Calculated properties

Compound	Space group	Method	Result
scheelite-type AgIO4	-	r2SCAN meta-GGA	average net Bader charge per Ag atom 0.86 e; average net Bader charge per I atom 3.32 e; average net Bader charge per O atom -1.04 e
MgPd8Ga2	C2/m	r2SCAN meta-GGA	average net Bader charge per Mg atom 1.61 e; average net Bader charge per Pd atom -0.38 e; average net Bader charge per Ga atom 0.71 e
TlZnPdF6	Imma	r2SCAN meta-GGA	average net Bader charge per Tl atom 0.93 e; average net Bader charge per Zn atom 1.55 e; average net Bader charge per Pd atom 1.61 e; average net Bader charge per F atom -0.68 e
Ba2AuGaN	P2_1/m	r2SCAN+rVV10	average net Bader charge per Ba atom 1.28 e; average net Bader charge per Au atom -1.25 e; average net Bader charge per Ga atom 0.39 e; average net Bader charge per N atom -1.71 e
MgPt2B	P6_222	r2SCAN meta-GGA	average net Bader charge per Mg atom 1.68 e; average net Bader charge per Pt atom -1.06 e; average net Bader charge per B atom 0.45 e
TaMoCo6	Pmm2	r2SCAN meta-GGA	average net Bader charge per Ta atom 1.19 e; average net Bader charge per Mo atom 0.58 e; average net Bader charge per Co atom -0.29 e
Rb2ZnH4	Pnma	r2SCAN meta-GGA	average net Bader charge per Rb atom 0.81 e; average net Bader charge per Zn atom 0.59 e; average net Bader charge per H atom -0.55 e
Mg3Ag	Pmmn	r2SCAN meta-GGA	average net Bader charge per Mg atom 1.31 e; average net Bader charge per Ag atom -3.92 e